Relaxed structures from a DFT study of these cases:
- N on O's site with added H near the interface of amorphous Al2O3 on amorphous InGaZn4O7
- N on O's site near the interface of amorphous Al2O3 on amorphous InGaZn4O7

They can include metastable forms and reference structures, such as a clean host or a free molecule. Learned potentials proposed many of the starting structures, and made any amorphous part.

A periodic cell (Al52Ga11HIn11NO154Zn44), relaxed in r2SCAN:
274
Lattice="11 0 0 0 11 0 0 0 25.5228" pbc="T T T"
Al 3.614 1.352 0.052
Zn 3.558 4.398 0.056
Zn 0.546 1.333 0.212
O 5.517 3.909 0.176
O 8.548 7.742 0.163
Al 10.668 4.578 0.36
Zn 2.221 6.98 0.405
Zn 5.076 8.632 0.384
Ga 6.635 0.492 0.52
Zn 10.499 7.904 0.46
O 6.989 9.721 0.577
In 7.547 5.804 0.671
O 3.197 8.847 0.795
Zn 8.611 2.29 1.433
O 2.979 5.6 1.445
O 5.997 7.191 1.423
O 3.948 1.869 1.708
O 10.416 1.549 1.835
O 6.865 1.359 2.123
O 7.757 3.97 2.068
O 0.872 7.596 2.093
In 7.741 8.441 2.116
O 10.842 4.467 2.151
In 5.697 3.191 2.279
Zn 4.453 6.514 2.387
Zn 1.348 5.689 2.596
O 8.674 6.585 2.555
Zn 2.363 8.898 2.645
Zn 10.733 10.882 2.795
O 9.544 9.354 2.928
O 1.675 10.677 3.018
Ga 3.046 0.948 3.062
Zn 0.33 2.762 3.17
O 4.864 4.873 3.322
Zn 10.481 7.68 3.537
In 8.944 4.807 3.64
O 3.797 7.906 3.622
O 6.952 9.587 3.636
O 2.157 2.428 3.808
O 4.4 10.977 3.824
Zn 6.3 0.623 3.856
O 5.486 2.518 4.381
Zn 5.281 8.935 4.442
O 1.96 5.45 4.45
Ga 8.646 10.017 4.58
O 10.198 3.343 4.712
In 3.437 3.827 4.676
O 10.283 0.157 4.779
Zn 5.738 5.74 4.83
O 0.921 8.356 4.848
O 9.966 6.278 5.019
Zn 2.607 7.293 5.073
O 7.683 0.452 5.331
O 7.566 5.006 5.276
Zn 0.988 10.296 5.262
O 6.351 7.376 5.551
Zn 4.301 0.494 5.709
In 0.387 4.802 5.743
O 8.927 8.619 5.744
Zn 9.441 1.579 5.898
Ga 8.122 6.855 5.898
O 4.655 4.658 6.102
O 2.447 0.226 6.171
In 6.457 3.235 6.187
O 5.124 9.761 6.194
O 1.858 3.564 6.645
In 10.736 7.913 6.601
O 3.276 7.74 6.818
Zn 6.683 10.823 6.904
O 5.407 1.464 7.02
Zn 1.546 1.643 7.004
O 8.21 2.455 7.145
Zn 5.369 8.175 7.251
O 0.601 6.139 7.418
O 0.742 9.517 7.401
Zn 2.792 9.585 7.422
O 10.733 1.485 7.575
O 8.791 6.898 7.702
Zn 4.715 5.144 7.977
O 6.267 4.039 8.22
Zn 2.381 6.773 8.195
O 6.824 9.649 8.42
Zn 9.726 2.863 8.525
Ga 1.997 3.827 8.505
O 5.63 6.783 8.522
Zn 4.258 1.174 8.555
Zn 0.071 10.846 8.627
Zn 7.021 2.351 8.801
O 2.596 2.124 8.903
Zn 7.315 5.626 8.872
Zn 10.252 5.714 8.918
O 3.852 10.304 8.881
O 3.13 5.12 9.109
In 8.388 8.505 9.151
O 8.812 4.462 9.336
O 0.415 3.994 9.397
O 9.575 10.125 9.702
O 2.309 7.799 9.764
O 5.709 1.362 9.913
O 8.615 2.025 10.063
Zn 5.762 10.212 10.055
O 10.415 7.145 10.219
O 1.194 10.959 10.241
O 7.569 7.074 10.394
Zn 5.524 7.169 10.443
In 2.895 9.618 10.672
Ga 8.619 0.359 10.818
In 2.155 1.695 10.975
Ga 1.069 7.286 10.975
Ga 8.456 3.658 11.101
Zn 3.588 5.115 11.154
O 4.805 8.892 11.188
O 6.646 3.833 11.333
Zn 0.413 4.386 11.341
O 7.237 10.353 11.348
Ga 5.446 2.429 11.375
Zn 10.847 9.973 11.412
O 3.742 3.162 11.591
Zn 8.975 6.928 11.735
O 9.624 4.926 11.845
O 3.433 0.311 11.874
O 1.677 5.79 11.981
N 4.927 6.137 11.991
O 1.23 8.768 12.058
O 9.833 0.403 12.192
O 0.75 2.67 12.175
Zn 6.449 5.312 12.734
O 9.42 8.611 12.671
O 8.483 2.615 12.892
Zn 4.79 7.831 12.909
Zn 7.763 9.574 13.023
O 5.662 1.57 13.102
Ga 10.207 1.966 13.133
Al 4.122 0.563 13.445
O 8.016 6.205 13.624
Zn 0.026 8.55 13.696
Zn 4.275 3.386 13.841
Zn 9.653 5.247 13.804
Al 1.992 6.08 13.796
O 3.083 7.469 14.002
Ga 7.111 2.366 14.089
Zn 1.586 2.67 14.149
O 6.357 8.362 14.097
O 3.269 1.758 14.33
O 6.18 4.022 14.314
O 2.674 4.49 14.265
O 0.304 6.64 14.291
O 0.229 1.24 14.43
O 10.544 3.721 14.403
O 4.214 10.005 14.358
O 7.223 10.671 14.595
O 1.242 9.609 14.831
Al 7.55 7.302 14.952
Al 2.867 8.928 14.965
H 4.18 6.374 15.188
Al 5.798 9.789 15.233
Al 0.364 10.976 15.558
O 7.814 1.899 15.768
O 4.318 5.762 15.935
O 8.968 7.817 15.884
Al 8.131 0.188 15.983
Al 5.962 4.712 16.02
O 9.71 10.409 15.956
Al 10.751 3.759 16.119
Al 0.286 6.684 16.113
O 4.593 3.362 16.198
Al 2.901 4.404 16.162
O 1.894 6.014 16.22
O 6.695 6.382 16.169
O 1.481 3.234 16.274
O 5.33 0.211 16.542
O 10.148 5.419 16.608
O 3.166 8.429 16.624
O 6.318 8.922 16.693
O 7.457 4.179 16.953
Al 9.704 8.949 16.973
O 0.912 0.505 17.066
Al 4.826 1.836 17.08
O 0.321 8.203 17.076
O 9.857 2.861 17.269
Al 1.6 1.975 17.55
Al 7.963 2.535 17.523
Al 3.371 6.494 17.458
Al 8.606 5.371 17.568
O 7.724 0.023 17.729
Al 6.372 7.456 17.759
O 3.284 1.552 17.932
O 3.124 4.708 17.95
Al 1.9 8.699 17.858
Al 6.052 10.263 17.971
O 6.165 2.372 18.184
O 4.969 6.542 18.387
O 7.748 6.594 18.526
O 2.373 7.243 18.682
O 9.472 9.446 18.67
O 1.093 2.938 18.938
O 2.217 10.068 18.873
O 8.764 1.915 19.11
Al 10.191 3.074 19.128
O 9.177 4.592 19.121
O 5.931 8.819 19.063
Al 8.923 0.15 19.244
O 5.09 0.159 19.334
Al 3.33 0.382 19.275
Al 2.514 4.185 19.509
Al 5.736 3.097 19.718
O 6.435 4.702 20.04
Al 5.164 5.938 20.049
O 3.937 3.086 20.114
O 1.12 5.298 20.077
Al 9.981 8.532 20.075
Al 8.149 5.64 20.153
O 0.705 8.432 20.179
O 10.667 0.267 20.272
Al 1.984 6.979 20.372
Al 1.174 10.164 20.45
O 9.281 7.029 20.452
O 3.555 5.569 20.635
Al 5.016 8.649 20.572
O 7.749 10.8 20.564
O 2.441 0.447 20.816
Al 6.103 0.346 20.877
O 10.521 3.031 20.959
O 3.29 8.341 21.003
O 5.917 2.076 21.151
O 5.835 7.154 21.171
Al 0.557 4.367 21.438
Al 10.736 1.432 21.691
O 9.517 9.201 21.663
O 5.285 9.986 21.666
Al 4.268 2.625 21.858
O 2.174 3.768 22.05
O 8.368 5.552 22.022
O 1.819 6.638 22.16
Al 9.017 7.303 22.192
Al 8.394 10.486 22.242
O 0.936 10.09 22.383
O 9.223 1.129 22.537
Al 3.275 5.33 22.517
Al 2.343 0.33 22.61
O 3.966 1.147 22.785
O 4.707 4.082 22.818
Al 2.969 8.069 22.775
O 6.825 0.324 22.998
O 1.059 1.628 22.956
O 10.773 4.816 22.977
O 7.615 7.95 22.993
Al 5.964 7.216 23.076
O 4.204 6.82 23.163
Al 8.941 4.586 23.348
O 10.427 7.494 23.277
O 7.54 3.381 23.399
Al 10.603 9.313 23.391
Al 5.059 10.561 23.397
O 3.248 9.845 23.502
Al 7.887 1.662 23.561
Al 0.807 6.356 23.68
Al 1.64 3.27 23.789
O 8.95 9.947 23.911
Al 6.031 4.221 24.005
O 2.268 5.09 24.1
O 5.739 8.861 24.095
O 6.538 5.881 24.197
O 1.931 7.863 24.246
Al 7.685 8.882 24.558
O 3.028 2.743 24.762
Al 2.11 9.571 25.028
O 5.039 0.409 25.094
O 0.395 3.165 25.124
O 9.061 4.726 25.133
O 0.285 9.535 25.104
O 8.004 1.474 25.285
O 0.324 6.147 25.441
O 2.166 0.328 25.494

A periodic cell (Al52Ga11HIn11NO154Zn44, charge +3, net moment 1 μB), relaxed in r2SCAN:
274
Lattice="11 0 0 0 11 0 0 0 25.5228" pbc="T T T"
O 2.196 0.316 0.059
Al 3.634 1.352 0.061
Zn 3.591 4.377 0.065
Zn 0.564 1.331 0.18
O 5.538 3.904 0.173
O 8.573 7.764 0.205
Zn 2.347 6.898 0.267
Al 10.69 4.593 0.363
Zn 10.547 7.911 0.436
Zn 5.104 8.654 0.389
Ga 6.665 0.512 0.501
O 7.007 9.737 0.608
In 7.562 5.838 0.65
O 3.216 8.811 0.783
Zn 8.631 2.333 1.393
O 3.004 5.601 1.458
O 6.029 7.221 1.474
O 3.977 1.883 1.72
O 10.431 1.571 1.832
O 6.902 1.375 2.112
O 7.771 4.019 2.054
O 0.84 7.63 2.118
In 7.753 8.482 2.145
O 10.839 4.493 2.166
In 5.728 3.203 2.256
Zn 4.472 6.517 2.391
Zn 1.343 5.746 2.553
Zn 2.359 8.872 2.586
O 8.711 6.658 2.651
Zn 10.706 10.907 2.752
Ga 3.056 0.958 3.035
O 9.538 9.393 3.009
O 1.674 10.671 3.051
Zn 0.324 2.79 3.165
O 4.867 4.859 3.339
Zn 10.458 7.664 3.525
In 8.942 4.825 3.638
O 3.8 7.913 3.633
O 6.971 9.658 3.718
Zn 6.326 0.627 3.827
O 2.152 2.415 3.822
O 4.4 10.989 3.841
O 5.578 2.466 4.359
Zn 5.253 8.971 4.426
O 1.923 5.49 4.45
In 3.378 3.882 4.632
Ga 8.696 10.018 4.648
O 10.183 3.356 4.732
O 10.311 0.189 4.814
Zn 5.742 5.754 4.83
O 0.931 8.4 4.872
O 9.939 6.33 5.095
Zn 2.608 7.318 5.079
Zn 1.111 10.349 5.061
O 7.559 5.007 5.281
O 7.729 0.476 5.423
O 6.36 7.386 5.578
Zn 4.294 0.534 5.707
In 0.358 4.834 5.754
Zn 9.448 1.565 5.924
Ga 8.142 6.858 5.923
O 8.912 8.675 5.895
In 6.452 3.237 6.129
O 4.642 4.618 6.075
O 2.441 0.2 6.205
O 5.082 9.763 6.204
O 1.805 3.559 6.642
In 10.782 7.978 6.604
O 3.298 7.726 6.848
Zn 6.644 10.772 6.921
Zn 1.502 1.631 6.98
O 5.423 1.447 7.053
O 8.216 2.471 7.14
Zn 5.362 8.143 7.23
O 0.579 6.166 7.444
Zn 2.815 9.589 7.429
O 10.682 1.465 7.581
O 0.825 9.391 7.646
O 8.691 6.843 7.763
Zn 4.668 5.085 7.941
O 6.27 4.034 8.168
Zn 2.333 6.806 8.224
O 6.715 9.547 8.427
Ga 1.961 3.806 8.493
O 5.566 6.725 8.523
Zn 4.226 1.194 8.566
Zn 9.745 2.861 8.591
Zn 0.037 10.82 8.635
Zn 6.977 2.337 8.759
Zn 7.312 5.612 8.815
O 2.537 2.082 8.866
Zn 10.234 5.724 8.918
O 3.877 10.29 8.96
O 3.107 5.095 9.087
In 8.356 8.477 9.153
O 8.791 4.454 9.34
O 0.385 3.979 9.402
O 9.48 10.142 9.678
O 5.677 1.422 9.928
O 2.41 7.666 9.9
Zn 5.675 10.24 10.044
O 8.521 2.04 10.052
O 10.399 7.145 10.236
Zn 5.491 7.265 10.343
O 1.131 10.962 10.273
O 7.486 7.048 10.427
In 2.793 9.597 10.68
Ga 8.52 0.368 10.797
In 2.132 1.684 10.966
Ga 1.045 7.249 11.032
Ga 8.393 3.681 11.103
Zn 3.42 5.107 11.126
O 4.76 8.795 11.239
O 7.13 10.344 11.324
Ga 5.379 2.502 11.38
O 6.562 3.959 11.355
Zn 0.379 4.371 11.363
Zn 10.753 9.976 11.418
O 3.666 3.19 11.466
Zn 8.954 6.937 11.738
O 3.468 0.28 11.823
O 9.586 4.936 11.828
N 4.925 6.106 11.909
O 1.682 5.75 12.028
O 1.189 8.786 12.038
O 9.709 0.405 12.188
O 0.711 2.644 12.153
O 9.392 8.652 12.618
O 8.432 2.643 12.844
Zn 6.482 5.312 12.825
Zn 4.828 7.954 12.988
Zn 7.778 9.636 13.018
O 5.609 1.64 13.105
Ga 10.164 1.966 13.123
Al 4.116 0.513 13.418
O 8.011 6.23 13.615
Zn 10.991 8.576 13.677
Zn 9.652 5.231 13.785
O 3.146 7.409 13.936
Al 1.942 6.027 13.957
Ga 7.113 2.378 14.093
Zn 1.573 2.622 14.131
Zn 4.317 3.236 14.108
O 6.393 8.357 14.107
O 2.727 4.409 14.22
O 0.189 6.657 14.167
O 3.218 1.636 14.34
O 6.192 4.057 14.342
O 4.249 9.934 14.318
O 0.215 1.176 14.363
O 10.5 3.668 14.381
O 7.211 10.705 14.57
O 1.266 9.564 14.812
Al 7.593 7.308 14.985
Al 2.879 8.867 14.951
H 4.195 6.371 15.196
Al 5.826 9.802 15.271
Al 0.373 10.942 15.528
O 7.824 1.914 15.742
O 9.106 7.739 15.846
O 4.291 5.751 15.941
O 1.762 5.986 15.915
O 9.705 10.366 15.909
Al 8.156 0.203 15.961
Al 0.118 6.722 16.012
Al 10.727 3.719 16.106
Al 2.825 4.433 16.131
Al 5.979 4.718 16.075
O 1.465 3.203 16.237
O 4.605 3.334 16.198
O 6.685 6.396 16.16
O 5.336 0.172 16.546
O 10.128 5.369 16.579
O 3.191 8.342 16.601
O 6.49 8.939 16.689
O 0.901 0.485 17.033
O 7.458 4.165 16.986
Al 9.723 8.944 16.981
Al 4.834 1.807 17.109
O 0.335 8.187 17.056
O 9.847 2.825 17.273
Al 1.598 1.947 17.531
Al 3.479 6.52 17.49
Al 7.963 2.492 17.551
Al 8.642 5.32 17.605
O 7.758 0.108 17.714
Al 6.431 7.46 17.779
Al 1.901 8.665 17.85
O 3.283 1.533 17.921
O 3.044 4.769 17.88
Al 6.113 10.28 17.995
O 6.164 2.367 18.19
O 5.042 6.499 18.391
O 7.807 6.592 18.507
O 2.398 7.216 18.66
O 9.456 9.448 18.66
O 2.243 10.049 18.837
O 1.107 2.939 18.903
O 5.92 8.81 19.033
Al 10.213 3.062 19.145
O 9.224 4.589 19.148
O 8.768 1.935 19.158
O 5.117 0.162 19.329
Al 8.955 0.17 19.269
Al 3.352 0.358 19.262
Al 2.51 4.189 19.461
Al 5.757 3.112 19.726
O 3.947 3.131 20.075
O 6.477 4.71 20.052
O 1.147 5.284 20.076
Al 5.204 5.939 20.085
O 0.717 8.425 20.133
Al 9.988 8.536 20.07
Al 8.188 5.633 20.175
O 10.681 0.262 20.253
Al 2.009 6.967 20.364
Al 1.194 10.152 20.427
O 9.288 7.038 20.462
O 3.576 5.599 20.628
Al 5.024 8.664 20.571
O 7.75 10.794 20.556
O 2.451 0.445 20.79
Al 6.114 0.369 20.901
O 10.576 3.016 20.964
O 3.291 8.357 20.983
O 5.9 2.095 21.154
O 5.857 7.18 21.178
Al 0.601 4.355 21.445
Al 10.761 1.416 21.695
O 9.534 9.207 21.663
O 5.287 9.996 21.666
Al 4.236 2.661 21.845
O 8.397 5.557 22.039
O 2.224 3.758 22.071
O 1.831 6.638 22.154
Al 9.028 7.312 22.201
Al 8.401 10.486 22.239
O 0.954 10.087 22.357
O 9.237 1.127 22.522
Al 3.302 5.354 22.521
Al 2.362 0.333 22.587
O 3.968 1.166 22.773
O 4.728 4.109 22.81
Al 2.969 8.096 22.756
O 6.832 0.343 22.979
O 1.076 1.618 22.974
O 10.814 4.81 22.983
O 7.634 7.952 23.017
Al 5.974 7.244 23.088
O 4.211 6.86 23.163
O 10.433 7.503 23.293
O 7.566 3.397 23.401
Al 8.977 4.585 23.351
Al 10.616 9.328 23.383
Al 5.068 10.582 23.396
Al 7.904 1.676 23.541
O 3.256 9.868 23.508
Al 0.808 6.364 23.665
Al 1.658 3.273 23.8
O 8.96 9.96 23.913
Al 6.052 4.233 23.995
O 2.307 5.113 24.116
O 5.765 8.888 24.11
O 6.528 5.903 24.221
O 1.926 7.888 24.224
Al 7.709 8.893 24.572
O 3.035 2.737 24.776
Al 2.125 9.578 25.033
O 5.061 0.422 25.096
O 0.411 3.173 25.136
O 9.085 4.752 25.137
O 0.3 9.567 25.099
O 8.032 1.486 25.268
O 0.368 6.154 25.449

A periodic cell (Al52Ga11HIn11NO154Zn44, charge +2, net moment 2 μB), relaxed in r2SCAN:
274
Lattice="11 0 0 0 11 0 0 0 25.5228" pbc="T T T"
O 2.196 0.334 0.024
Al 3.639 1.365 0.058
Zn 3.58 4.401 0.07
Zn 0.565 1.339 0.198
O 5.529 3.907 0.194
O 8.573 7.766 0.196
Al 10.694 4.588 0.381
Zn 2.279 6.958 0.375
Zn 5.102 8.65 0.399
Ga 6.662 0.515 0.528
Zn 10.53 7.91 0.451
O 7.018 9.745 0.606
In 7.567 5.83 0.679
O 3.223 8.843 0.813
Zn 8.627 2.329 1.426
O 2.997 5.602 1.47
O 6.016 7.212 1.462
O 3.971 1.878 1.722
O 10.427 1.566 1.835
O 6.888 1.374 2.14
O 7.757 3.996 2.081
O 0.873 7.608 2.119
In 7.749 8.461 2.135
O 10.85 4.479 2.177
In 5.709 3.198 2.285
Zn 4.474 6.509 2.398
Zn 1.356 5.71 2.596
O 8.698 6.615 2.597
Zn 2.374 8.877 2.629
Zn 10.695 10.891 2.749
Ga 3.052 0.952 3.04
O 9.543 9.357 2.978
O 1.669 10.671 3.035
Zn 0.317 2.772 3.183
O 4.866 4.864 3.353
Zn 10.475 7.659 3.526
In 8.933 4.822 3.651
O 3.798 7.893 3.65
O 6.957 9.593 3.684
Zn 6.315 0.607 3.844
O 2.148 2.409 3.817
O 4.39 10.97 3.84
O 5.489 2.468 4.399
Zn 5.261 8.95 4.432
O 1.94 5.476 4.476
Ga 8.671 10.013 4.615
O 10.168 3.355 4.731
In 3.393 3.844 4.666
O 10.297 0.17 4.778
Zn 5.713 5.767 4.859
O 0.942 8.389 4.869
O 9.933 6.323 5.061
Zn 2.615 7.303 5.107
Zn 1.085 10.348 5.054
O 7.545 5.026 5.289
O 7.688 0.437 5.379
O 6.329 7.393 5.62
Zn 4.292 0.542 5.701
In 0.354 4.831 5.755
Zn 9.414 1.57 5.887
Ga 8.12 6.871 5.923
O 8.905 8.659 5.85
In 6.439 3.249 6.145
O 4.645 4.624 6.096
O 2.433 0.201 6.181
O 5.054 9.762 6.201
O 1.783 3.521 6.614
In 10.759 7.99 6.593
Zn 1.458 1.613 6.944
O 3.29 7.74 6.877
Zn 6.646 10.771 6.893
O 5.402 1.439 7.078
O 8.166 2.455 7.143
Zn 5.324 8.171 7.27
O 0.543 6.186 7.419
Zn 2.777 9.596 7.418
O 10.658 1.433 7.563
O 0.804 9.404 7.623
O 8.667 6.872 7.762
Zn 4.632 5.044 7.991
O 6.24 4.031 8.216
Zn 2.325 6.766 8.239
O 6.647 9.524 8.402
Zn 9.691 2.86 8.49
Ga 1.946 3.775 8.48
O 5.55 6.725 8.53
Zn 4.194 1.164 8.579
Zn 0.024 10.826 8.623
Zn 6.922 2.281 8.715
Zn 7.264 5.641 8.788
O 2.499 2.043 8.875
Zn 10.228 5.762 8.901
O 3.042 5.088 8.987
O 3.824 10.267 8.96
O 8.762 4.489 9.246
In 8.243 8.44 9.201
O 0.324 3.947 9.325
O 9.428 10.105 9.606
O 5.662 1.394 9.94
O 2.372 7.611 9.929
O 8.514 2.049 10.072
Zn 5.61 10.171 10.056
O 10.412 7.083 10.315
O 1.067 10.908 10.298
Zn 5.359 7.09 10.403
O 7.47 6.992 10.471
Ga 8.458 0.328 10.689
In 2.769 9.538 10.685
Ga 8.337 3.752 10.928
In 2.117 1.623 10.958
Ga 1.066 7.155 11.109
O 4.735 8.762 11.228
Zn 0.279 4.273 11.254
Zn 10.671 9.81 11.307
O 7.115 10.289 11.282
Ga 5.368 2.467 11.398
O 3.639 3.098 11.526
O 6.585 3.876 11.454
O 3.464 0.236 11.808
O 9.515 4.849 11.815
Zn 8.961 6.88 11.811
Zn 3.352 4.955 11.99
N 4.909 6.055 12.006
O 1.214 8.749 12.035
O 9.585 0.271 12.147
O 0.636 2.561 12.109
O 1.47 5.61 12.147
O 9.415 8.645 12.599
Zn 6.436 5.295 12.895
Ga 10.161 1.757 12.98
Zn 4.968 7.987 12.978
Zn 7.844 9.701 13.016
O 5.64 1.595 13.129
O 8.594 2.753 13.191
Al 4.122 0.502 13.392
O 8.03 6.141 13.679
Zn 0.058 8.707 13.656
Zn 9.263 4.658 13.771
Al 1.283 5.502 14.062
O 3.356 7.459 14.058
O 6.524 8.432 14.096
Ga 7.108 2.297 14.203
Zn 1.548 2.59 14.209
Zn 4.339 3.161 14.213
O 2.754 4.403 14.156
O 0.204 6.91 14.237
O 3.19 1.606 14.298
O 4.307 9.98 14.339
O 0.087 1.303 14.441
O 6.191 4.006 14.404
O 10.996 4.191 14.404
O 7.265 10.812 14.598
H 3.715 6.794 14.726
O 1.341 9.727 14.775
Al 7.649 7.316 14.987
Al 2.917 8.951 14.985
Al 5.876 9.858 15.269
Al 0.397 0.032 15.558
O 7.86 1.945 15.88
O 9.104 7.893 15.859
O 1.399 5.654 15.989
O 4.223 5.775 15.969
Al 10.933 6.896 15.986
O 9.744 10.459 15.96
Al 8.175 0.239 16.053
Al 5.88 4.829 16.086
O 1.637 3.155 16.249
O 4.603 3.316 16.247
Al 0.071 4.165 16.242
Al 2.949 4.441 16.181
O 6.711 6.462 16.186
O 5.389 0.231 16.564
O 9.962 5.588 16.608
O 3.146 8.357 16.611
O 6.384 8.953 16.702
O 7.384 4.253 17.003
Al 9.741 9.051 17.03
O 0.939 0.514 17.076
O 0.347 8.278 17.06
Al 4.899 1.83 17.195
O 10.017 3.135 17.214
Al 8.053 2.673 17.536
Al 3.569 6.517 17.523
Al 1.662 1.966 17.559
Al 8.564 5.392 17.637
Al 6.432 7.498 17.801
O 7.778 10.951 17.766
O 3.063 4.788 17.947
Al 1.911 8.669 17.88
O 3.334 1.531 17.977
Al 6.105 10.275 18.011
O 6.248 2.389 18.255
O 5.086 6.511 18.447
O 7.788 6.655 18.588
O 2.439 7.22 18.671
O 9.526 9.454 18.726
O 1.169 2.961 18.932
O 2.263 10.051 18.872
O 8.933 1.905 18.961
Al 10.287 3.136 19.085
O 5.928 8.826 19.073
O 9.145 4.577 19.162
Al 8.992 0.163 19.263
Al 3.374 0.352 19.3
O 5.143 0.18 19.351
Al 2.541 4.206 19.519
Al 5.787 3.129 19.771
O 3.983 3.139 20.119
O 6.487 4.724 20.114
O 1.148 5.308 20.088
Al 5.22 5.95 20.131
Al 10.028 8.515 20.112
Al 8.184 5.652 20.22
O 0.755 8.427 20.163
O 10.71 0.272 20.298
Al 2.034 6.977 20.378
O 9.351 7.008 20.506
Al 1.213 10.161 20.462
Al 5.043 8.669 20.605
O 7.799 10.864 20.577
O 3.585 5.606 20.656
O 2.479 0.44 20.827
Al 6.145 0.378 20.912
O 10.569 3.05 20.935
O 3.317 8.358 21.014
O 5.934 2.101 21.194
O 5.875 7.191 21.216
Al 0.588 4.383 21.453
Al 10.768 1.46 21.69
O 9.544 9.207 21.682
O 5.315 10.014 21.681
Al 4.271 2.655 21.877
O 2.211 3.78 22.067
O 8.382 5.575 22.079
O 1.841 6.652 22.174
Al 9.044 7.317 22.236
Al 8.44 10.515 22.256
O 0.981 10.073 22.395
O 9.258 1.164 22.549
Al 3.301 5.356 22.544
Al 2.372 0.337 22.619
O 3.983 1.169 22.803
O 4.729 4.111 22.837
Al 2.983 8.094 22.786
O 6.859 0.341 23.007
O 1.084 1.633 22.965
O 10.802 4.819 22.995
O 7.645 7.965 23.036
Al 5.987 7.245 23.119
O 4.223 6.852 23.187
O 10.451 7.511 23.321
O 7.564 3.401 23.425
Al 8.971 4.593 23.38
Al 10.638 9.331 23.413
Al 5.086 10.584 23.414
O 3.278 9.864 23.526
Al 7.914 1.684 23.572
Al 0.829 6.367 23.693
Al 1.658 3.282 23.802
O 8.987 9.975 23.928
Al 6.051 4.238 24.025
O 2.294 5.109 24.122
O 5.768 8.891 24.121
O 6.541 5.903 24.243
O 1.947 7.883 24.26
Al 7.72 8.913 24.581
O 3.039 2.753 24.778
Al 2.138 9.584 25.049
O 5.068 0.43 25.108
O 0.412 3.175 25.138
O 0.313 9.561 25.131
O 9.086 4.742 25.163
O 8.031 1.492 25.297
O 0.359 6.153 25.464
